DFT results

Task: estimate the ωB97M-V//r2SCAN+rVV10 result for B2H6 adsorbed on amorphous SiO2 with 4.1 OH/nm² (1.45 nm² cell) (remark: not checked against measurements; one patch of a glass that a learned potential made; the slab has a lower form).
Answer: molecular adsorption energy (negative if bound) -0.41 eV